Computed values

Calculations on a C atom (in C3H8O3V; bonded to 3 H and C; one of 2 alike) of the adsorbed product of the step O-VO(OiPr)2* + H2O → O-VO(OH)(OiPr)* + iPrOH (earlier: VO(OiPr)3 binds at O-H and loses OiPr as iPrOH) on (101) surface of α-cristobalite SiO2 with a single-silanol density of 4.9 nm⁻² (surface concentration Γ = 0.61 nm⁻²) with r2SCAN ΔSCF on r2SCAN+rVV10 geometries (remark: its lab check passed, but had no case like this; the product may have lower forms) yield a core-level C 1s binding energy (from the vacuum level of the adsorbate-free surface, calibrated to one measured line) of 290.12 eV.
With hybrid DFT (HSE06), we obtain for Au on Si's site next to interstitial Si in diamond cubic Si (space group Fd-3m) (net spin 1 μB at charge 0 and 0 μB at charge -1, in a metastable form at charge -1) (remark: it has rearranged away from the named sites; one charge is never the lowest (negative U); such values missed their lab check) an emission width at 0 K (hole capture at charge -1) of 0.04 eV.
With transition-state theory with Eckart tunneling on r2SCAN-D4//ωB97X-D3(BJ), we obtain for the gas-phase protolysis WH2Cp2 + CH3CH2OH → WH2(CH3CH2O)Cp + CpH (remark: the same calculation in ωB97M-V missed its lab check on rates; part of the path wasn't followed, so the barrier may be higher) a log10 of the rate constant in cm³ molecule⁻¹ s⁻¹ (100 °C, high-pressure limit) of -31.2, a log10 of the rate constant in cm³ molecule⁻¹ s⁻¹ (200 °C, high-pressure limit) of -27.8, a log10 of the rate constant in cm³ molecule⁻¹ s⁻¹ (300 °C, high-pressure limit) of -25.6 and a log10 of the rate constant in cm³ molecule⁻¹ s⁻¹ (400 °C, high-pressure limit) of -24.0.
With r2SCAN+rVV10, we obtain for an isolated Ir atom on the clean (10-10) surface of wurtzite-phase ZnO a distance to the nearest O atom (at the easiest hop's saddle) of 1.84 Å, a height above the clean surface's outermost atom (at the easiest hop's saddle) of 1.15 Å, a Bader charge (at the easiest hop's saddle) of 0.04 e and a magnitude of its Hirshfeld spin moment (at the easiest hop's saddle) of 0.86 μB.
With rev-vdW-DF2, we obtain for CO adsorbate on the Si-terminated (011) surface of PtSi (axis setting b < a < c) precovered with 5.1 Cl atoms per nm² (surface cell area 1.58 nm²) a shortest bond from adsorbate C to surface Pt of 1.96 Å and a C-O bond length within the adsorbate of 1.14 Å.
With DFT (r2SCAN), we obtain for an O atom (bonded to 3 In at 2.03 to 2.09 Å) in indium gallium oxide (amorphous, 2 In per 1 Ga) (non-defective cell, melt-quench realization 5) (remark: such values missed their lab check; a learned potential made the glass) a quadrupole coupling C_Q of ¹⁷O of 5.62 MHz and a field-gradient asymmetry η of 0.09.
Calculations on the homogeneous gas-phase protolytic reaction between GeCl3I and HI producing GeCl2I2 and HCl with r2SCAN-D4//ωB97X-D3(BJ) (remark: the same calculation in ωB97M-V missed its lab check on activation energies) yield an activation enthalpy at 298 K (from separated reactants, singlet path) of 113.8 kJ/mol.
Calculations on the hydrogen–titanium complex (H_i–Ti_Hf) in ordered Hf0.5Zr0.5O2 (space group Pc, no. 7) (polar orthorhombic phase, Hf and Zr in alternate (001) planes, charge +1, atom: O with 1 H at 0.97 Å, 1 Ti at 2.12 Å, 1 Hf at 2.29 Å and 1 Zr at 2.39 Å, 1.0 Å from the defect) with PBEsol ΔSCF on r2SCAN geometries (remark: such values missed their lab check) yield a core-level O 1s binding-energy shift (relative to the same site in the perfect crystal) of 2.04 eV and a core-level O 1s binding-energy shift (relative to the mean over O's sites in the perfect crystal) of 1.81 eV.
With RPBE + harmonic transition-state theory on rescaled r2SCAN geometries and vibrations, we obtain for one helium atom introduced into the amorphous TaN structure (mean across supercells, quantum tunneling not included) (remark: not checked against measurements; one hop may have a higher saddle; an unconverged hop may be higher; the chain of hops may not join up in DFT; mostly host atoms move at a saddle, so the prefactor is poor; for H in metallic glasses such barriers are mostly above the measured ones; a learned potential made the glass; may be off by several orders of magnitude) a log10 of the diffusivity in m²/s (25 °C) of -59.6, a log10 of the diffusivity in m²/s (100 °C) of -48.9 and a log10 of the diffusivity in m²/s (400 °C) of -30.1.
Calculations on the second saddle point on the hydrolysis pathway of the Si-N bond of SiF3-NHSiH3, a Si3N4 cluster model, in water (6 further explicit waters, in pure water, associative path; at this point: H transfer) with ωB97M-V/SMD//B3LYP-D4 yield a Si-N Wiberg bond order (bond to the leaving group) of 0.61, an intrinsic atomic orbital charge on the central Si of 1.98 e and an intrinsic atomic orbital charge on the leaving N of -1.08 e.
Calculations on the hafnium–hafnium complex (Hf_La–Hf_La) in A-lanthana (charge -1, spin 1/2, about C1 symmetry, nucleus: O with 4 La at 2.32 to 2.39 Å, 4.5 Å from the atom with the most spin) with r2SCAN on HSE06 geometries (remark: this charge is never the stable one; the cell is far too small for this state; in a test radical the isotropic part was over 25% off the all-electron value) yield an isotropic ¹⁷O hyperfine coupling a of -4.02 MHz and an axial ¹⁷O hyperfine coupling b (A∥ = a + 2b) of -3.68 MHz.
Calculations on an In atom (bonded to 5 O at 2.02 to 2.26 Å) in non-crystalline In–Ga–Zn oxide with [In]:[Ga]:[Zn] = 3:1:1 (non-defective cell, melt-quench realization 5) with HSE06 on r2SCAN geometries (remark: such values missed their lab check, which had only other elements; a learned potential made the glass) yield a quadrupole coupling C_Q of ¹¹⁵In of -255 MHz.
With HSE06 ΔSCF on r2SCAN+rVV10 geometries, we obtain for a surface Ga atom (bonded to 3 O, and to C of the adsorbate; 0.1 Å above the adsorbate-free surface's top heavy atom) beside reacted ZnEt2 (split into C2H5Zn (on Ga and O) and C2H5 (on Ga)) on bare β-Ga2O3 (010) surface (surface concentration Γ = 0.73 nm⁻²) (remark: its lab check passed, but had no case like this; the surface is metastable, as it has a lower form; its calibration, in a metal, may not carry over; other products may be lower) a core-level Ga 2p3/2 binding energy (from the vacuum level of the adsorbate-free surface, calibrated to one measured line) of 1122.70 eV.
Calculations on interstitial H in amorphous In-Sn-Zn oxide (In:Sn:Zn = 3:1:2) (Fermi level at the conduction band minimum, against ½H2) with HSE06 (relaxed in HSE06) (remark: a learned potential made the glass; not checked against measurements) yield a standard deviation over samples of the formation energy at the most stable site (charge +1) of 0.10 eV and a standard deviation over samples of the formation energy at the most stable site (charge -1, counting only the hydride at -1) of 0.10 eV.
Calculations on the reaction Ru(cymene)(chd)* → Ru(cyclo[CH2CHCHCHCHCH])(cymene)* + H* on Ru(0001) precovered with 5.7 CO per nm² (1.59 nm² cell, chd: 1,3-cyclohexadiene, cymene: p-cymene) with RPBE//rev-vdW-DF2 (remark: any barrier to entering the layer is left out) yield an energy of the transition state relative to the gas-phase reactant of 2.13 eV.
Calculations on N at the Σ13 (510)[001] symmetric tilt grain boundary in bcc W (interstitial, 3.91 solute atoms per nm²) with DFT (r2SCAN) (remark: the solute changed the boundary's structure) yield a shortest N-W distance of 1.96 Å, a Bader charge of the N solute of -1.54 e and an expansion normal to the boundary, relative to the clean one of 0.10 Å.
Calculations on one sulfur atom introduced into the amorphous W2N structure (mean across supercells, quantum tunneling not included) with PBEsol + harmonic transition-state theory on rescaled r2SCAN geometries and vibrations (remark: not checked against measurements; a site's energy may be too low, if the glass itself settled; the glass itself settled at a saddle, which makes this unsure; a cell of the glass isn't fully settled; the settled glass's own saddles weren't calculated, which makes the barrier unsure; a most stable site has a host atom moved to another place, and a lower one may have been missed; mostly host atoms move at a saddle, so the prefactor is poor; an unconverged hop may be higher; leaves out a cell with no converged saddle; for H in metallic glasses such barriers are mostly above the measured ones; a learned potential made the glass; may be off by several orders of magnitude) yield a log10 of the diffusivity in m²/s (25 °C) of -68.3, a log10 of the diffusivity in m²/s (100 °C) of -55.9 and a log10 of the diffusivity in m²/s (400 °C) of -33.9.
Calculations on an O atom (bonded to 2 Ga and 1 Zn at 1.82 to 2.22 Å) in non-crystalline In–Ga–Zn oxide with [In]:[Ga]:[Zn] = 1:4:1 (non-defective cell, melt-quench realization 5) with DFT (r2SCAN) (remark: such values missed their lab check; a learned potential made the glass; the sign means little, as η is near 1) yield a quadrupole coupling C_Q of ¹⁷O of 5.71 MHz and a field-gradient asymmetry η of 0.90.
Calculations on gaseous CoCl2(OH) (name: dichloro(hydroxo)cobalt) with G0W0@ωB97X-D3(BJ)//ωB97X-D3(BJ) (remark: not checked against measurements) yield a binding energy of occupied level 7 (counted from the highest, with levels of like energy grouped) of 12.3 eV, a binding energy of occupied level 8 (counted from the highest, with levels of like energy grouped) of 12.4 eV, a binding energy of occupied level 9 (counted from the highest, with levels of like energy grouped) of 12.5 eV, a binding energy of occupied level 10 (counted from the highest, with levels of like energy grouped) of 13.0 eV, a binding energy of occupied level 11 (counted from the highest, with levels of like energy grouped) of 13.1 eV and a binding energy of occupied level 12 (counted from the highest, with levels of like energy grouped) of 13.4 eV.
Calculations on an In atom (bonded to 4 O; 3.43 Å from the defect) at an O vacancy with one H 3.7 Å away (charge -1; as H on metal; the missing O was bonded to 2 In and 2 Zn; the metals nearest to the vacant site are Zn at 1.8 Å, In at 2.0 Å, Zn at 2.3 Å, In at 2.7 Å and In at 3.4 Å) in non-crystalline In–Ga–Zn oxide with [In]:[Ga]:[Zn] = 5:1:6 with LAK on r2SCAN geometries (remark: such values missed their lab check, which had only other elements; a learned potential made the glass; it may ionize in a larger cell; metals trap two of the electrons, and in HSE06 such forms are almost never as stable as charge +1; the sign means little, as η is near 1) yield a quadrupole coupling C_Q of ¹¹⁵In of -222 MHz.
Calculations on a hydroxyl's O at interstitial H (charge +1) in indium zinc oxide (amorphous, 1 In per 3 Zn) with DFT (r2SCAN) (remark: such values missed their lab check; a learned potential made the glass; some sites include a lasting rearrangement of the glass) yield a size of the quadrupole coupling C_Q of ¹⁷O (mean over 31 sites) of 4.67 MHz, a size of the quadrupole coupling C_Q of ¹⁷O (lowest of 31 sites) of 2.22 MHz, a size of the quadrupole coupling C_Q of ¹⁷O (highest of 31 sites) of 6.65 MHz, a scatter (1σ) of the size of the quadrupole coupling C_Q of ¹⁷O (over 31 sites) of 1.13 MHz, a size of the quadrupole coupling C_Q of ¹⁷O (mean over the 6 sites where it's bonded to 2 In and 1 Zn) of 4.12 MHz and a size of the quadrupole coupling C_Q of ¹⁷O (mean over the 4 sites where it's bonded to 1 In and 1 Zn) of 4.66 MHz.
Calculations on the phosphorus interstitial (P_i) in silicon carbodiimide nitride (Si2CN4) (space group Aea2, no. 41) with r2SCAN with HSE06 band edges (remark: a lower state may be missing; a further charge may be stable) yield a highest stable charge of 3 e.
With PBE0-D3(BJ)//ωB97X-D3(BJ), we obtain for the gas-phase ion-pair formation e⁻ + MoO(NMe2)2 → MoO(NMe2)⁻ + NMe2⁺ (rearranged) + e⁻ (remark: not checked against measurements) a thermochemical threshold energy at 0 K of 8.33 eV.
With RPBE//rev-vdW-DF2, we obtain for the elementary step Al(CH3O)(CH3)* → Al(CH3)* + CH3O* on the Al-terminated D0₂₃-ZrAl3(110) slab (remark: this method puts whole depositions too far uphill) a reaction energy (each species adsorbed separately) of 0.11 eV.